Simulation summary

Q: What does r²SCAN+U+rVV10 and PBEsol+U give for monoclinic W6PCl17 (C2) (remark: signs depend on the cell's orientation)?
A: The piezoelectric polarisation per unit strain, e34 is 0.05 C/m² and the piezoelectric polarisation per unit strain, e36 is 0.04 C/m².

Q: What does r2SCAN meta-GGA give for triclinic Ge2B2O5 (P1) (remark: signs depend on the cell's orientation)?
A: The piezoelectric polarisation per unit strain, e31 is -0.11 C/m², the piezoelectric polarisation per unit strain, e32 is -0.34 C/m², the piezoelectric polarisation per unit strain, e33 is 0.11 C/m², the piezoelectric polarisation per unit strain, e34 is 0.12 C/m², the piezoelectric polarisation per unit strain, e35 is -0.35 C/m² and the piezoelectric polarisation per unit strain, e36 is -0.21 C/m².

Q: What does r²SCAN+rVV10 and r²SCAN give for monoclinic CaNb2F12 (C2) (remark: signs depend on the cell's orientation)?
A: The piezoelectric polarisation per unit strain, e34 is -0.01 C/m² and the piezoelectric polarisation per unit strain, e36 is 0.01 C/m².

Task: estimate the r²SCAN+rVV10 and r²SCAN result for tetragonal Ag2WS4 (P-42m) (remark: signs depend on the cell's orientation).
Answer: piezoelectric polarisation per unit strain, e14 0.03 C/m² and piezoelectric polarisation per unit strain, e36 0.03 C/m²

Q: What does r2SCAN meta-GGA give for cubic Zr3Ni3Sb4 (I-43d) (remark: signs depend on the cell's orientation)?
A: The piezoelectric polarisation per unit strain, e14 is -1.14 C/m².

Task: estimate the r2SCAN meta-GGA result for orthorhombic Li2CdSiS4 (Pmn21) (remark: signs depend on the cell's orientation).
Answer: piezoelectric polarisation per unit strain, e15 -0.17 C/m², piezoelectric polarisation per unit strain, e24 -0.15 C/m², piezoelectric polarisation per unit strain, e31 -0.17 C/m², piezoelectric polarisation per unit strain, e32 -0.23 C/m² and piezoelectric polarisation per unit strain, e33 0.35 C/m²

Task: estimate the r2SCAN meta-GGA result for tetragonal Zr2FePdBi2 (I-42d) (remark: signs depend on the cell's orientation).
Answer: piezoelectric polarisation per unit strain, e14 0.86 C/m² and piezoelectric polarisation per unit strain, e36 1.56 C/m²

Task: estimate the r²SCAN and HSE06 result for hexagonal SrCoOSe (P63mc) (remark: signs depend on the cell's orientation).
Answer: piezoelectric polarisation per unit strain, e15 0.19 C/m², piezoelectric polarisation per unit strain, e31 0.23 C/m² and piezoelectric polarisation per unit strain, e33 0.11 C/m²

Task: estimate the r2SCAN meta-GGA result for tetragonal BaSrMo2O8 (I-4m2) (remark: signs depend on the cell's orientation).
Answer: piezoelectric polarisation per unit strain, e15 0.06 C/m² and piezoelectric polarisation per unit strain, e31 0.01 C/m²

Q: What does r2SCAN meta-GGA give for hexagonal LaP3O9·3H2O (P-6) (remark: signs depend on the cell's orientation)?
A: The piezoelectric polarisation per unit strain, e11 is -0.15 C/m² and the piezoelectric polarisation per unit strain, e22 is 0.11 C/m².

Task: estimate the r2SCAN meta-GGA result for Y3AlS6 (Cmc21) (remark: signs depend on the cell's orientation).
Answer: piezoelectric polarisation per unit strain, e15 0.07 C/m², piezoelectric polarisation per unit strain, e24 0.00 C/m², piezoelectric polarisation per unit strain, e31 -0.09 C/m², piezoelectric polarisation per unit strain, e32 -0.21 C/m² and piezoelectric polarisation per unit strain, e33 0.05 C/m²

Task: estimate the r2SCAN meta-GGA result for monoclinic CaAl2SiO6 (C2) (remark: signs depend on the cell's orientation).
Answer: piezoelectric polarisation per unit strain, e14 0.10 C/m², piezoelectric polarisation per unit strain, e16 -0.09 C/m², piezoelectric polarisation per unit strain, e21 0.15 C/m², piezoelectric polarisation per unit strain, e22 0.07 C/m², piezoelectric polarisation per unit strain, e23 -0.14 C/m² and piezoelectric polarisation per unit strain, e25 0.07 C/m²